Computed values

When hcp Ru Σ7 (21-30)[0001] symmetrical tilt grain boundary with Re impurity (substitutional at a Ru site 0.8 Å from the GB plane, one solute per 0.61 nm²) is calculated with r2SCAN (remark: this method missed its lab check), the segregation energy relative to a substitutional site in bulk Ru (negative = favorable segregation) is -0.15 eV.